* tetragonal Co3 Sc2 Zr1 (P4/mmm), Ta substitutional on Sc, 1 in 8: r2SCAN density of states N(E) averaged over approximately E_F ± 0.4 eV 0.416 states/eV per atom, spin polarisation in the vicinity of the Fermi level 47.85 %, largest local magnetic moment (spin contribution) 1.310 μ_B
* KNbO3 (R-3), (10-11) surface, 9.1 Å film: r2SCAN ⟨d_NN⟩ 2.035 Å, film thickness (nucleus to nucleus) 8.872 Å, smallest interatomic separation 1.771 Å
* orthorhombic As3 B4 In4 P2 Sb3 (Fmm2): PET-OMAD-S (machine-learned potential) longitudinal acoustic velocity (polycrystalline average) 4.737 km s⁻¹, shear sound speed (polycrystalline) 2.534 km s⁻¹, Θ_D (elastic) 303.7 K
* Nb4InGaB2 (P-6m2), Ge substituting for In, 1 in 4: HSE06 (remark: doubtful: it includes the strain energy of another functional's geometry) ΔE_sub -0.13 eV
* K1 Na2 O4 V1, slab model of the (100) surface, about 14 Å thick (on the ordered crystal's own axes), with S for the outermost O: HSE12 IP 7.26 eV
* trigonal Hf1 Pt1 Te6 Zr1 (P3m1): r2SCAN+D3(BJ) a-axis length 3.986 Å, cell parameter along the c axis 19.01 Å
* orthorhombic Au1 Pt3 (Pmmm): AM05 density of states N(E) averaged over approximately E_F ± 0.2 eV 1.456 states/eV per atom, average Fermi velocity 2.962 10⁵ m/s
* orthorhombic As1 Ba1 In1 (Pnma): HSE06 (remark: doubtful: it includes the strain energy of another functional's geometry) formation energy per atom -0.95 eV atom⁻¹
* orthorhombic Pd3 S1 (Cmcm), Sb substitutional on Pd (9-fold site), 1 in 24: HSE06 density of states N(E) averaged over approximately E_F ± 0.4 eV 0.355 states/eV per atom
* LaScC (Pmmn), Y substituting for La, 1 in 12: r2SCAN+D3(BJ)-ATM ΔE_sub -0.17 eV
* CoBr2 (P-3m1), sheet, 2 layers: rVV10 IP 6.18 eV
* Zr2Pd2Cu2GaAl (P-4m2), neutral Pd-on-Cu antisite, 32-atom cell: PBEsol density of states N(E) averaged over approximately E_F ± 0.4 eV 0.439 states/eV per atom
* monoclinic Mo1 Ru2 Si3 Zr3 (Cm), neutral Si on the Ru site, 27-atom cell: optB86b-vdW density of states N(E) averaged over approximately E_F ± 0.4 eV 0.415 states/eV per atom
* monoclinic Cl1 I1 Zr1 (C2/m), free-standing 2D crystal, 2 layers: mBEEF calculated E_g (direct) 0.824 eV
* tetragonal Bi1 In2 Pd8 (P4/mmm), neutral native Bi interstitial, 33-atom cell: N12 (remark: doubtful: the average over energy may be far from the value at the Fermi level itself, and can even change the other way) density of states N(E) averaged over approximately E_F ± 0.4 eV 0.403 states/eV per atom
* rhombohedral Cu1 Pd3 Se6 (R3), Ni substitutional on Pd (site 1 of 3), 1 in 12: BEEF-vdW density of states N(E) averaged over approximately E_F ± 0.4 eV 0.508 states/eV per atom
* AlB2P2As (I-4m2), (100) surface, 5.2 Å film: MVS (remark: doubtful: the cell's symmetry or starting geometry may have kept it from a lower structure) work function 5.41 eV
* Cr3Si-type Nb3Si, Mn substitutional on Nb, 1 in 24: PBEsol density of states N(E) averaged over approximately E_F ± 0.4 eV 1.012 states/eV per atom
* orthorhombic C5 Y4 (Pbam), Si substitutional on C (site 3 of 3), 1 in 20: HSE06 ΔE_sub 1.68 eV
* tetragonal ordered CdSe0.8Te0.2 (I-4): r2SCAN+D3(BJ) formation energy per atom -0.69 eV atom⁻¹
* Sc2AgGa2 (C2/m), (010) surface, 6.3 Å film: PBEsol density of states N(E) averaged over approximately E_F ± 0.2 eV 1.019 states/eV per atom
* monoclinic Al7 Au2 Sr3 (C2/m), Hg substitutional on Al (7-fold site), 1 in 21: SG4 (remark: doubtful: it includes the strain energy of another functional's geometry) ΔE_sub 0.01 eV
* cubic Ir1 Ti3 (Fm-3m): PBEsol bulk modulus B_0 184 GPa
* tetragonal Cu3 Ge1 Te4 (I-42m), neutral interstitial He atom, 32-atom cell, from the pure elements: PBEsol defect formation energy 0.66 eV
* tetragonal Ni6 Sb1 Si1 (P4/mmm), Sn substitutional on Si, 1 in 4: rMS-RPBEl (remark: doubtful: it includes the strain energy of another functional's geometry) ΔE_sub 1.17 eV
* rhombohedral Sc1 Ti5 Zn7 (R3m): r2SCAN (remark: doubtful) calculated bandgap 0.00 eV
* tetragonal Cs2 F5 O1 Sb1 (I4mm): SevenNet-0 (machine-learned potential) shear modulus (VRH average) 5.30 GPa, VRH Young's modulus 13.80 GPa, elastic stiffness coefficient c11 17.90 GPa, elastic stiffness coefficient c12 8.20 GPa, elastic stiffness coefficient c13 8.15 GPa, elastic stiffness coefficient c33 19.70 GPa
* rhombohedral Ag1 Ba1 Zn2 (R3m), (11-20) facet, 9.0 Å film: r2SCAN+SOC density of states N(E) averaged over approximately E_F ± 0.2 eV 0.745 states/eV per atom
* AgGaSe2 (P-4m2), neutral Ag-on-Se antisite, 32-atom cell, from the pure elements: PET-OMat-S (machine-learned potential) defect formation energy 2.26 eV
* rhombohedral LiNbO3 (R3c), Ga substitutional on Li, 1 in 8: PBEsol (remark: doubtful: the moment doesn't fit the electron count, so bands are partly filled on this k-mesh) net spin magnetic moment per cell 0.678 μ_B, largest local magnetic moment (spin contribution) 0.076 μ_B
* tetragonal Mn4 Nb1 P2 (P42/mnm): HSE06 calculated bandgap 0.00 eV
* KCrSeTe (R3m), (11-20) surface, 5.9 Å film: PBEsol+DMFT calculated bandgap 0.00 eV